Ba2PdAl in R3m / r2SCAN+rVV10 / minimum Pd–Al interatomic distance: 2.58 Å / minimum Ba–Al interatomic distance: 3.43 Å / minimum Ba–Pd interatomic distance: 3.44 Å
Ag2PO4 in Fddd, (010) face, outermost layer 2 O, subsurface Ag / DFT-r2SCAN / surface energy σ: 0.45 J/m^2
NaSbAt4 in C2/m / r2SCAN+rVV10 / E_exf: 12.9 meV/Å² / E_exf: 75 meV per atom / interlayer binding energy for an energetically more favourable stacking: 14.3 meV/Å² / monolayer IP: 5.97 eV
AuOF in R-3, hydrogen in an interstitial position (H_i), host decomposition products as atomic reservoirs / r2SCAN with HSE06 band edges / midgap formation energy: 0.87 eV
RbSO2F in P21/m, (10-1) face, outermost layer S, subsurface 2 O / DFT-r2SCAN / surface energy σ: 0.15 J/m^2
Cu2MnGeS4 in Pmn21, (110) face, outermost layer MnS, subsurface CuS, from the bulk band edges / DFT-r2SCAN / CBM depth below vacuum: 3.97 eV
BaZnS2 in Pnma, (001) face, outermost layer S, subsurface Ba, from the bulk band edges / DFT-HSE06 / CBM depth below vacuum: 3.10 eV
BaSrSn2Se4 in P2/m, selenium monovacancy (V_Se), defect on 2n (0.26, 0.5, 0.26), at its most favourable allowed chemical potentials / r2SCAN+rVV10 with HSE06 band edges (remark: further charges may be stable; By its imaginary polar vibration the perfect crystal would distort at 0 K, and these numbers are for the undistorted form) / midgap formation energy: 1.82 eV
LiCuO in I4/mmm, copper-on-lithium antisite defect (Cu_Li) / r2SCAN with HSE06 band edges / (+/0) defect level above the top of the valence band: 0.02 eV / (+/0) defect level below the bottom of the conduction band: 2.28 eV / (0/-) defect level above the top of the valence band: 2.28 eV / (0/-) defect level below the bottom of the conduction band: 0.01 eV
C-type Sc2O3, zirconium–vacancy complex (Zr_Sc–V_O) / DFT-r2SCAN / (3+/2+) defect level above the top of the valence band: 2.23 eV / (2+/+) defect level above the top of the valence band: 2.95 eV / (+/0) defect level above the top of the valence band: 4.03 eV / (0/-) defect level above the top of the valence band: 4.43 eV / (-/2-) defect level above the top of the valence band: 4.72 eV
C16H14CaN2O4 in C2/c, (010) face, outermost layer 2 O, subsurface 2 H and 2 H, from the bulk band edges / r2SCAN+rVV10 / CBM depth below vacuum: 3.58 eV
Sr2TeF2 in I4/mmm, tellurium-on-fluorine antisite defect (Te_F) / DFT-HSE06 / (+/0) defect level above the top of the valence band: 0.57 eV / (+/0) defect level below the bottom of the conduction band: 2.55 eV / (0/-) defect level above the top of the valence band: 0.70 eV / (0/-) defect level below the bottom of the conduction band: 2.42 eV
r-BS in R-3m, sulfur monovacancy (V_S) / DD-RSH-CAM / (2+/+) defect level above the top of the valence band: 0.07 eV / (2+/+) defect level below the bottom of the conduction band: 3.26 eV / (+/0) defect level above the top of the valence band: 0.68 eV / (+/0) defect level below the bottom of the conduction band: 2.65 eV / (0/2-) defect level above the top of the valence band: 1.55 eV / (0/2-) defect level below the bottom of the conduction band: 1.78 eV
Cu2ZnIn2S5 in Cm, Cu vacancy, site 2a at 0.2 0 0.2, in the growth that favours it most / r2SCAN with HSE06 band edges / E_form at the VBM (q = 0): 0.54 eV / E_form at the VBM (q = -1): 0.63 eV
delta-NiIn in Pm-3m, (110) surface, ending in NiIn over NiIn / DFT-r2SCAN / mean of the two principal surface stresses (tension positive): 3.5 N/m
HfS2 in R-3m, hafnium monovacancy (V_Hf), at the chemical potential limit most favorable to the defect / r2SCAN+rVV10 with HSE06 band edges / midgap formation energy: 3.27 eV
Föppl-structure Li2O2, substitutional nitrogen on the oxygen site (N_O) / r2SCAN with HSE06 band edges / zero-phonon energy for hole capture at a centre of charge -1: 3.13 eV / lattice relaxation energy for hole capture by the -1 charge state: 1.52 eV / average phonon energy for hole capture in charge state -1: 77 meV / Huang–Rhys factor (lower bound) for hole capture in the -1 charge state: 19.7 / classical NMP hole-capture barrier (initial charge state -1): 0.42 eV / vertical emission energy for radiative hole capture by the -1 state: 1.61 eV
chalcopyrite CuAlS2, copper-on-aluminum antisite defect (Cu_Al) / DFT-HSE06 / (0/-) defect level above the top of the valence band: 0.58 eV / (0/-) defect level below the bottom of the conduction band: 2.57 eV / (-/2-) defect level above the top of the valence band: 1.48 eV / (-/2-) defect level below the bottom of the conduction band: 1.68 eV
M'-type LuTaO4, lutetium monovacancy (V_Lu) / r2SCAN with HSE06 band edges (remark: further charges may be stable) / (3+/2+) defect level above the top of the valence band: 0.82 eV / (3+/2+) defect level below the bottom of the conduction band: 4.93 eV / (2+/0) defect level above the top of the valence band: 1.18 eV / (2+/0) defect level below the bottom of the conduction band: 4.57 eV / (0/2-) defect level above the top of the valence band: 1.37 eV / (0/2-) defect level below the bottom of the conduction band: 4.38 eV
Pb4ZrTi3O12 in I4mm, (310) face, outermost layer a half layer of O, subsurface Pb, from the bulk band edges / DFT-r2SCAN / ionization energy: 5.48 eV
SmPd2Ge2 in I4/mmm, (101) face, outermost layer a half layer of Sm, subsurface Pd / DFT-r2SCAN / surface relaxation Δz of the outer Sm atoms (relative to the slab center, outward positive): -0.42 Å
wurtzite AlN in P63mc, substitutional germanium on the aluminum site (Ge_Al) / DFT-r2SCAN / metastable (+/0) defect level above the top of the valence band: 4.56 eV / metastable (0/-) defect level above the top of the valence band: 3.76 eV
AgIn2SbTe2 in I-4m2, (001) face, outermost layer a half layer of Ag, subsurface Te, from the bulk band edges / r2SCAN+rVV10 / CBM depth below vacuum: 4.77 eV
BaLaPd4Sn2 in P-6m2, (10-11) surface, ending in Pd over Pd / DFT-r2SCAN / electron work function: 3.92 eV